Simulation summary

Task: estimate the DD-r2SCAN result for a vacancy of Ga in zinc-blende GaP (F-43m) (net spin 1 μB at charge -2 and 0 μB at charge -3) (remark: from an extrapolated curve; such barriers missed their lab check, and real ones can be far lower).
Answer: classical activation energy for electron capture at charge -2, from the CC diagram 0.61 eV and classical h⁺ capture barrier (CCD curve crossing, q_initial = -3) 1.88 eV